Simulation summary

LAK gives Al_Si (site 1 of 3) in Sr₂Pt₃GaSi₄ (space group C222) (site fraction 1/12) (remark: doubtful: it includes the strain energy of another functional's geometry) a substitution energy of -0.54 eV. PET-OMat-S (machine-learned potential) predicts that Ga substituting for In in CaAu2In (space group P63/mmc) (1 in 8) has a substitution energy of 0.15 eV.